DFT results

Q: What does r2SCAN give for Fe3AlSi2 in P4/mmm, no. 123 (remark: the magnetic order is undecided)?
A: The net magnetization is 0.2 Bohr magnetons per atom.

Task: estimate the r2SCAN result for La4In2O4Te3 in I4/mmm, no. 139.
Answer: net magnetization 0.0 Bohr magnetons per atom

Q: What does r2SCAN+rVV10 give for Hf4Ta12InSe7 in P4mm?
A: The net magnetization is 0.0 Bohr magnetons per atom.

Q: What does r2SCAN+D4 give for Bi2Pt2AuTe4 in C2/m, no. 12?
A: The net magnetization is 0.0 Bohr magnetons per atom.

Q: What does r2SCAN give for RbNi15N3 in Cmmm, no. 65 (remark: the magnetic order is undecided)?
A: The net magnetization is 0.3 Bohr magnetons per atom.

Task: estimate the PBE0 result for scandium aluminate perovskite.
Answer: net magnetization 0.0 Bohr magnetons per atom

Q: What does r2SCAN give for cubic perovskite SrCrO3 in Pm-3m?
A: The net magnetization is 0.0 Bohr magnetons per atom.

Task: estimate the r2SCAN result for CaSc8SiS10 in P1, no. 1.
Answer: net magnetization 0.0 Bohr magnetons per atom

Task: estimate the r2SCAN result for V3W13SnAs in I4mm (remark: the magnetic order is undecided).
Answer: net magnetization 0.1 Bohr magnetons per atom

Task: estimate the r2SCAN result for Mg2RuRh in I4/mmm.
Answer: net magnetization 0.3 Bohr magnetons per atom

Task: estimate the r2SCAN result for Dy8Si8O27 in P2/m, no. 10 (remark: 4f moments left out).
Answer: net magnetization 0.0 Bohr magnetons per atom

Task: estimate the r2SCAN result for Ti3VC4 in Pm-3m, no. 221.
Answer: net magnetization 0.0 Bohr magnetons per atom

Task: estimate the PBEsol result for SrCoSi in P4/nmm, no. 129.
Answer: net magnetization 0.0 Bohr magnetons per atom

Q: What does r2SCAN give for KAlPaN3 in Cmcm, no. 63?
A: The net magnetization is 0.0 Bohr magnetons per atom.

Task: estimate the r2SCAN result for Li7Zr4N7 in P3m1.
Answer: net magnetization 0.0 Bohr magnetons per atom

Task: estimate the HSE06 result for Pd3Se in Cmcm.
Answer: net magnetization 0.0 Bohr magnetons per atom

Task: estimate the r2SCAN result for Cd3(BO3)2 in R-3c.
Answer: net magnetization 0.0 Bohr magnetons per atom

Task: estimate the r2SCAN result for Mg2CuZn3 in P63/mmc.
Answer: net magnetization 0.0 Bohr magnetons per atom

Q: What does r2SCAN+rVV10 give for Zr2C in P-3m1?
A: The net magnetization is 0.0 Bohr magnetons per atom.

Q: What does r2SCAN+rVV10 give for KBaRh3PtBi4 in P-1?
A: The net magnetization is 0.0 Bohr magnetons per atom.

Task: estimate the r2SCAN result for LuAgSe2 in Pnma, no. 62.
Answer: net magnetization 0.0 Bohr magnetons per atom

Task: estimate the r2SCAN result for MnAuCd in I4mm, no. 107.
Answer: net magnetization 1.5 Bohr magnetons per atom

Task: estimate the HSEsol result for AgIn3As2Se2 in P-4m2, no. 115.
Answer: net magnetization 0.0 Bohr magnetons per atom

Q: What does HSE06 give for AuAlI4 in I-4?
A: The net magnetization is 0.0 Bohr magnetons per atom.